Computed values

1. FeI3 (iron iodide) (space group R-3), lattice parameters set to RuI3 values: HSE largest spin moment on one atom 3.971 μB
2. CdSbO2F (space group P21/m), +2% uniaxial strain along [010], other dimensions held: SevenNet-l3i5+D3(BJ) (machine-learned potential) energy relative to the unstrained cell 2.552 meV/atom, uniaxial stress, positive in tension 2.558 GPa